Calculated properties

formula & case & method & remark & number of contacts from film O to electrode Ru, normalized by interface area [per nm²] & length of the shortest contact between oxygen in the film and ruthenium in the electrode [Å] & average O(film)–Ru(electrode) contact distance [Å] & number of contacts from film Zr to electrode Ru, normalized by interface area [per nm²] & length of the shortest contact between zirconium in the film and ruthenium in the electrode [Å] & average Zr(film)–Ru(electrode) contact distance [Å] \\
\hline
a shorted capacitor of polar (Pca21) ZrO2 (111) between Ru(0001) electrodes & 6 cation planes thick, hcp Ru strained to fit the film, abrupt single-domain model, polarization counted from cubic fluorite, with 1 O added for each outermost cation at its top interface, polarized away from the top interface, at the interface that the polarization points toward & r2SCAN+rVV10 & not checked against measurements & 6.6 & 2.04 & 2.08 & 30.6 & 3.00 & 3.39 \\